Calculated properties

Compound, Case, Functional, Remark, ¹⁷O C_Q [MHz], EFG asymmetry parameter η
amorphous InGaZnO_x (In/Ga/Zn molar ratio 1/3/6), "O atom (bonded to 4 Zn; 3.26 Å from the defect) at an O vacancy holding one H (charge +1; as H on metal; the missing O was bonded to 1 Ga and 3 Zn; nearest metals Zn at 1.8 Å, Zn at 1.8 Å, Zn at 2.7 Å, Zn at 2.9 Å and Ga at 2.9 Å)", r²SCAN, such values missed their lab check; a learned potential made the glass; includes a lasting rearrangement of the glass, -1.50, 0.55